DFT results

According to r2SCAN meta-GGA, O_i near the a-HfO2/a-Al2O3 interface (in a-HfO2 3.2 Å from interface 2, nearest neighbours 1 Al + 1 Hf + 1 O when q = +2, 1 Al + 2 Hf when q = -2) (remark: one site in one model; shallow levels aren't counted; its depth differs with its charge) has a thermodynamically stable charge state with E_F at the valence band maximum of amorphous HfO2 of 1 e and a stable charge q with the Fermi energy at the amorphous HfO2 conduction-band edge of -2 e.